am-InGaZnO4, In atom (neighbours O at 2.10, 2.13, 2.17, 2.20 and 2.28 Å; nearest metal Zn at 3.08 Å; 5.01 Å from the defect) at an O vacancy (charge +1; the missing O was bonded to 2 In and 1 Ga; nearest metals In at 1.7 Å, Ga at 1.9 Å, In at 2.3 Å, Ga at 3.7 Å and Ga at 3.7 Å)
functional: DFT-r2SCAN
remark: a learned potential made the glass; this form is never the stable one in HSE06
site-projected s spin magnetisation (PAW sphere): 0.002 electrons
l = 1 projected spin population in the atom's PAW augmentation sphere: 0.001 electrons
local d spin magnetization in the PAW sphere: 0.001 electrons